formula	space group	case	method	density of states N(E) averaged over approximately E_F ± 0.2 eV [states/eV per atom]	strain-induced change in total energy [meV per atom]	uniaxial stress (tension positive) [GPa]
hexagonal TaWSe₂Te₂	P-6m2	uniaxial [1-100] strain of -3%	rev-vdW-DF2	0.549	9.046	-3.929